## β-CdP2 (space group P43212), (103) surface, ending in P over Cd, from the bulk band edges
HSE06 results
E_vac − E_VBM: 5.64 eV

## Lu2WO6 (space group P2/c), substitutional Cl impurity at the O site (Cl_O), at (x, y, z) = (0.35, 0.03, 0.07), Wyckoff 4g
r2SCAN with HSE06 band edges results
zero-phonon transition energy for hole capture by the q = 0 defect: 3.85 eV
reorganisation energy λ for hole capture by a centre of charge 0: 0.87 eV
mean phonon energy of the q → q + 1 hole-capture transition with q = 0: 77 meV
Huang–Rhys factor (lower bound) for hole capture in the 0 charge state: 11.3
crossing-point barrier for nonradiative multiphonon hole capture by the center in charge state 0: 2.56 eV
peak photon energy emitted if hole capture by the 0 charge state is radiative: 2.98 eV

## BaZnSi (space group P63/mmc), (10-11) surface, terminated by Zn over Si
r²SCAN results
work function φ: 3.41 eV

## TiSi2O6 (space group C2/c), Si on the Ti site (Si_Ti)
DD-RSH-CAM results
(+/2+) thermodynamic transition level above the valence band edge: 1.28 eV
(+/2+) thermodynamic transition level below the conduction band edge: 6.16 eV
(0/+) thermodynamic transition level above the valence band edge: 1.78 eV
(0/+) thermodynamic transition level below the conduction band edge: 5.67 eV

## Ba2ScO3F (space group I4mm), substitutional Cl impurity at the O site (Cl_O), Wyckoff site 2a, x = 0, y = 0, z = 0.48
r2SCAN with HSE06 band edges results
remark: further charges may be stable
PL FWHM (300 K, hole capture, initial charge 0): 0.60 eV

## Ag2MgSnS4 (space group I-4), Sr on Ag's site, site 2c at 0 0.5 0.25
HSE06 results
(0/+) thermodynamic transition level above the valence band edge: 1.89 eV
(0/+) thermodynamic transition level below the conduction band edge: 0.04 eV

## Rb2YScTe4 (space group P2/m), Rb-site vacancy (V_Rb), Wyckoff position 1a at (0, 0, 0), chemical potentials most favourable to the defect
r2SCAN+rVV10 with HSE06 band edges results
remark: further charges may be stable
formation energy (charge 0, Fermi level at VBM): 0.71 eV
formation energy (charge -1, Fermi level at VBM): 0.81 eV

## K2NaCo(CN)6 (space group P21/c), (010) surface, terminated by N over CN and C
r²SCAN results
vertical relaxation of surface nitrogen (negative towards the centre of the slab): -0.12 Å

## Mn3Co4Si (space group I4/mmm), (001) surface, terminated by MnSi over 2 Co
r²SCAN results
work function φ: 3.55 eV

## TaNbMn2 (space group P4/mmm), (001) surface, terminated by Mn over Ta and, on the other side, terminated by Nb over Mn
r²SCAN results
average surface energy: 3.64 J m⁻²
average of the principal surface stresses (mean of both faces, tension positive): 2.8 N/m

## Ge2P2S6 (space group Pc), interstitial H
DD-RSH-CAM results
(-/+) thermodynamic transition level above the valence band edge: 1.72 eV
(-/+) thermodynamic transition level below the conduction band edge: 1.48 eV

## C14 Laves phase NbCo2, (10-10) surface, terminated by Nb2Co over 2 Co
r²SCAN results
tensile surface stress τ averaged over in-plane directions: 2.6 N/m

## MgHg2 (space group I4/mmm), (001) surface, terminated by Hg over Mg
r²SCAN results
E_surf: 0.81 J m⁻²

## Ba2BiInSe5 (space group Cmc21), (100) surface, terminated by Ba2BiInSe5 over Ba2BiInSe5, from the bulk band edges
HSE06 results
E_vac − E_CBM: 3.34 eV

## rock-salt manganese(II) selenide, (311) surface, terminated by a half layer of Se over Mn, from the bulk band edges
r²SCAN results
E_vac − E_VBM: 5.21 eV

## AgPdGaO4 (space group Imma), (110) surface, terminated by a half layer of Ag over 2 O
r²SCAN results
E_surf: 1.11 J m⁻²